{"formula": "substitutional Si on an Al site near the amorphous Al2O3/amorphous SiO2 interface", "case": "d = 1.7 Å from interface 2 into a-Al2O3, local coordination 4 × O", "xc": "HSE", "remark": "one site in one model; a metastable level; includes a wider rearrangement of the stack; not converged with the cell's size; an unsure charge correction; this method missed its lab check; includes rebonding", "energy of the vertical 0 → -1 charge transition level measured from the valence band edge of amorphous Al2O3 [eV]": 5.72, "E_relax after vertical transition (0 → -1) [eV]": 2.11, "energy of the vertical -1 → 0 charge transition level measured from the valence band edge of amorphous Al2O3 [eV]": 0.75, "E_relax after vertical transition (-1 → 0) [eV]": 2.86, "total mass-weighted displacement, 0/-1 [amu^½ Å]": 18.7}